[r2SCAN] amorphous Ga2O3, Ga atom (bonded to 4 O; 3.84 Å from the defect) at interstitial H (charge -1; as a hydroxyl; nearest metals Ga at 2.4 Å, Ga at 2.4 Å, Ga at 2.8 Å, Ga at 3.0 Å and Ga at 3.3 Å) (remark: not checked against measurements; a learned potential made the glass; metals trap two of the electrons, and in HSE06 such forms are almost never as stable as charge +1; includes a lasting rearrangement of the glass; without the cell's charged background, about 0.2 eV higher per unit of positive charge; with the core hole its sign may differ): initial-state Ga 1s binding-energy shift (relative to its element's mean in the defect-free film) = 0.09 eV, initial-state Ga 1s binding-energy shift (relative to the same atom without the defect) = 0.02 eV
[r2SCAN] amorphous In-Ga-Zn oxide (In:Ga:Zn = 1:4:1), Ga atom (bonded to 4 O; 2.42 Å from the defect) at an O vacancy holding two H (charge +2; as one H on metal and a hydroxyl; the missing O was bonded to 1 In and 2 Ga; nearest metals Ga at 1.6 Å, Ga at 2.0 Å, In at 2.6 Å, Ga at 3.2 Å and Ga at 3.3 Å) (remark: not checked against measurements; a learned potential made the glass; without the cell's charged background, about 0.2 eV higher per unit of positive charge; with the core hole its sign may differ): initial-state Ga 1s binding-energy shift (relative to its element's mean in the defect-free film) = -0.07 eV, initial-state Ga 1s binding-energy shift (relative to the same atom without the defect) = 0.24 eV
[r2SCAN] amorphous phase of In-Ga-Zn-O with 2:1:1 cation stoichiometry, Ga atom (bonded to 4 O; 2.59 Å from the defect) at interstitial H (charge +1; as a hydroxyl; nearest metals In at 2.6 Å, Ga at 2.6 Å, In at 2.6 Å, Ga at 2.6 Å and In at 2.9 Å) (remark: not checked against measurements; a learned potential made the glass; includes a lasting rearrangement of the glass; without the cell's charged background, about 0.2 eV higher per unit of positive charge; with the core hole its sign may differ): initial-state Ga 1s binding-energy shift (relative to its element's mean in the defect-free film) = 0.06 eV, initial-state Ga 1s binding-energy shift (relative to the same atom without the defect) = -0.01 eV
[r2SCAN] amorphous phase of In-Ga-Zn-O with 4:2:3 cation stoichiometry, Ga atom (bonded to 5 O; 3.56 Å from the defect) at an O vacancy holding one H (charge +1; as H on metal; the missing O was bonded to 1 In, 1 Ga and 1 Zn; nearest metals Ga at 1.9 Å, Zn at 2.3 Å, In at 2.6 Å, Zn at 3.0 Å and In at 3.5 Å) (remark: not checked against measurements; a learned potential made the glass; without the cell's charged background, about 0.2 eV higher per unit of positive charge; with the core hole its sign may differ): initial-state Ga 1s binding-energy shift (relative to its element's mean in the defect-free film) = 0.35 eV, initial-state Ga 1s binding-energy shift (relative to the same atom without the defect) = 0.08 eV
[r2SCAN] amorphous form of InGaZnO4, Ga atom (bonded to 5 O; 3.72 Å from the defect) at an O vacancy holding one H (charge +1; as H on metal; the missing O was bonded to 2 Ga and 1 Zn; nearest metals Ga at 1.8 Å, Zn at 2.0 Å, Ga at 2.8 Å, In at 2.9 Å and In at 3.4 Å) (remark: not checked against measurements; a learned potential made the glass; includes a lasting rearrangement of the glass; without the cell's charged background, about 0.2 eV higher per unit of positive charge; with the core hole its sign may differ): initial-state Ga 1s binding-energy shift (relative to its element's mean in the defect-free film) = 0.07 eV, initial-state Ga 1s binding-energy shift (relative to the same atom without the defect) = 0.02 eV
[r2SCAN] amorphous In-Ga-Zn oxide (In:Ga:Zn = 1:3:2), Ga atom (bonded to 4 O; 3.88 Å from the defect) at interstitial H (charge +1; as a hydroxyl; nearest metals Ga at 2.5 Å, Zn at 2.7 Å, In at 2.8 Å, Ga at 3.4 Å and Ga at 3.4 Å) (remark: not checked against measurements; a learned potential made the glass; without the cell's charged background, about 0.2 eV higher per unit of positive charge; with the core hole its sign may differ): initial-state Ga 1s binding-energy shift (relative to its element's mean in the defect-free film) = -0.03 eV, initial-state Ga 1s binding-energy shift (relative to the same atom without the defect) = -0.04 eV
[r2SCAN] amorphous phase of In-Ga-Zn-O with 1:2:1 cation stoichiometry, Ga atom (bonded to 4 O; 3.91 Å from the defect) at interstitial H (charge -1; as H on metal; nearest metals Zn at 1.6 Å, Ga at 1.8 Å, In at 3.1 Å, Ga at 3.2 Å and Ga at 3.2 Å) (remark: not checked against measurements; a learned potential made the glass; usually not the lowest form at this charge; without the cell's charged background, about 0.2 eV higher per unit of positive charge; with the core hole its sign may differ): initial-state Ga 1s binding-energy shift (relative to its element's mean in the defect-free film) = -0.07 eV, initial-state Ga 1s binding-energy shift (relative to the same atom without the defect) = 0.06 eV
[r2SCAN] amorphous In-Ga-Zn oxide (In:Ga:Zn = 2:1:2), Ga atom (with a share of the trapped electrons; neighbours O at 1.86, 1.91 and 1.91 Å; nearest metal Ga at 2.57 Å; 1.65 Å from the defect) at an O vacancy (charge 0; the missing O was bonded to 2 Ga and 1 Zn; nearest metals Ga at 1.4 Å, Ga at 1.7 Å, Zn at 2.0 Å, Zn at 3.0 Å and In at 3.2 Å) (remark: not checked against measurements; a learned potential made the glass; with the core hole its sign may differ): initial-state Ga 1s binding-energy shift (relative to its element's mean in the defect-free film) = 0.09 eV, initial-state Ga 1s binding-energy shift (relative to the same atom without the defect) = 0.14 eV
[r2SCAN] amorphous phase of In-Ga-Zn-O with 1:1:4 cation stoichiometry, Ga atom (neighbours O at 1.79, 1.82 and 1.87 Å; H at 1.77 Å; nearest metal In at 3.18 Å; 1.77 Å from the defect) at an O vacancy holding two H (charge +2; as one H on metal and a hydroxyl; the missing O was bonded to 2 Ga and 1 Zn; nearest metals Ga at 1.8 Å, Zn at 1.9 Å, Ga at 2.0 Å, Ga at 3.2 Å and Ga at 3.4 Å) (remark: not checked against measurements; a learned potential made the glass; without the cell's charged background, about 0.2 eV higher per unit of positive charge; with the core hole its sign may differ): initial-state Ga 1s binding-energy shift (relative to its element's mean in the defect-free film) = 0.60 eV, initial-state Ga 1s binding-energy shift (relative to the same atom without the defect) = 0.87 eV
[r2SCAN] amorphous phase of In-Ga-Zn-O with 3:1:2 cation stoichiometry, Ga atom (bonded to 4 O; 3.95 Å from the defect) at interstitial H (charge -1; as H on metal; nearest metals In at 1.7 Å, Ga at 2.9 Å, In at 3.0 Å, In at 3.4 Å and In at 3.4 Å) (remark: not checked against measurements; a learned potential made the glass; usually not the lowest form at this charge; without the cell's charged background, about 0.2 eV higher per unit of positive charge; with the core hole its sign may differ): initial-state Ga 1s binding-energy shift (relative to its element's mean in the defect-free film) = 0.33 eV, initial-state Ga 1s binding-energy shift (relative to the same atom without the defect) = -0.03 eV
[r2SCAN] amorphous indium gallium oxide with an atomic In:Ga ratio of 1:2, Ga atom (bonded to 4 O; 3.94 Å from the defect) at an O vacancy holding two H (charge +2; as one H on metal and a hydroxyl; the missing O was bonded to 4 Ga; nearest metals Ga at 1.8 Å, Ga at 2.0 Å, Ga at 2.2 Å, Ga at 2.2 Å and Ga at 3.3 Å) (remark: not checked against measurements; a learned potential made the glass; without the cell's charged background, about 0.2 eV higher per unit of positive charge; with the core hole its sign may differ): initial-state Ga 1s binding-energy shift (relative to its element's mean in the defect-free film) = -0.10 eV, initial-state Ga 1s binding-energy shift (relative to the same atom without the defect) = 0.06 eV
[r2SCAN] amorphous indium gallium oxide with an atomic In:Ga ratio of 1:5, Ga atom (with a share of the trapped electrons; neighbours O at 1.88, 1.94, 1.95 and 1.99 Å; nearest metal Ga at 2.81 Å; 2.07 Å from the defect) at an O vacancy holding one H (charge -1; as H on metal; the missing O was bonded to 1 In and 3 Ga; nearest metals Ga at 1.5 Å, Ga at 2.1 Å, Ga at 2.1 Å, In at 2.3 Å and In at 3.5 Å) (remark: not checked against measurements; a learned potential made the glass; metals trap two of the electrons, and in HSE06 such forms are almost never as stable as charge +1; without the cell's charged background, about 0.2 eV higher per unit of positive charge; with the core hole its sign may differ): initial-state Ga 1s binding-energy shift (relative to its element's mean in the defect-free film) = 0.13 eV, initial-state Ga 1s binding-energy shift (relative to the same atom without the defect) = -0.01 eV
[r2SCAN] amorphous gallium zinc oxide with an atomic Ga:Zn ratio of 1:2, Ga atom (bonded to 4 O; 3.68 Å from the defect) at an O vacancy holding two H (charge +2; as one H on metal and a hydroxyl; the missing O was bonded to 2 Ga and 1 Zn; nearest metals Ga at 1.8 Å, Ga at 1.9 Å, Zn at 2.3 Å, Zn at 2.7 Å and Zn at 3.6 Å) (remark: not checked against measurements; a learned potential made the glass; without the cell's charged background, about 0.2 eV higher per unit of positive charge; with the core hole its sign may differ): initial-state Ga 1s binding-energy shift (relative to its element's mean in the defect-free film) = 0.32 eV, initial-state Ga 1s binding-energy shift (relative to the same atom without the defect) = 0.11 eV
[r2SCAN] amorphous gallium zinc oxide with an atomic Ga:Zn ratio of 5:1, Ga atom (bonded to 4 O; 3.07 Å from the defect) at an O vacancy holding two H (charge +2; as one H on metal and a hydroxyl; the missing O was bonded to 3 Ga; nearest metals Ga at 1.8 Å, Ga at 1.9 Å, Ga at 2.2 Å, Ga at 3.4 Å and Ga at 3.7 Å) (remark: not checked against measurements; a learned potential made the glass; without the cell's charged background, about 0.2 eV higher per unit of positive charge; with the core hole its sign may differ): initial-state Ga 1s binding-energy shift (relative to its element's mean in the defect-free film) = 0.01 eV, initial-state Ga 1s binding-energy shift (relative to the same atom without the defect) = 0.44 eV
[r2SCAN] amorphous In-Ga-Zn oxide (In:Ga:Zn = 1:3:6), Ga atom (bonded to 4 O; 3.95 Å from the defect) at an O vacancy holding two H (charge +2; as one H on metal and a hydroxyl; the missing O was bonded to 1 In, 1 Ga and 1 Zn; nearest metals Ga at 2.1 Å, Zn at 2.5 Å, In at 2.7 Å, Zn at 3.3 Å and Ga at 3.5 Å) (remark: not checked against measurements; a learned potential made the glass; without the cell's charged background, about 0.2 eV higher per unit of positive charge; with the core hole its sign may differ): initial-state Ga 1s binding-energy shift (relative to its element's mean in the defect-free film) = 0.22 eV, initial-state Ga 1s binding-energy shift (relative to the same atom without the defect) = 0.31 eV